Calculated properties

| compound | symmetry | case | theory | computed bandgap energy [eV] |
|---|---|---|---|---|
| ordered WS<sub>0.75</sub>Se<sub>1.25</sub> | Cm, #8 | Cm-ordered, unlike-pair fraction 55% | r2SCAN+D3(BJ) | 1.1 |